[r2SCAN on HSE06 geometries] monoclinic ZrO2, point defect V_O, charge -1, spin 1/2, on the O site with 4 Zr at a mean 2.21 Å, about C1 symmetry, nucleus: Zr with 6 O at 2.11 to 2.22 Å, 3.31 Å from the atom with the most spin (remark: hardly checked against measurements for such a metal; the orbital term is left out, and may be large; the isotropic part lacks core polarization; in a test radical the isotropic part was over 25% off the all-electron value): ⁹¹Zr anisotropic hyperfine coupling constant b (A∥ = a + 2b) = -7.65 MHz
[r2SCAN on HSE06 geometries] HfZrO4 in Pc, N on O's site next to a vacancy of O, polar orthorhombic phase, Hf and Zr in alternate (001) planes, charge 0, spin 1/2, on the O site with 1 Hf and 2 Zr at a mean 2.11 Å and the O site with 2 Hf and 2 Zr at a mean 2.19 Å, about C1 symmetry, nucleus: Zr with 6 O at 2.10 to 2.22 Å, with the most spin (remark: the isotropic part lacks core polarization; in a test radical the isotropic part was over 25% off the all-electron value): ⁹¹Zr anisotropic hyperfine coupling constant b (A∥ = a + 2b) = -15.6 MHz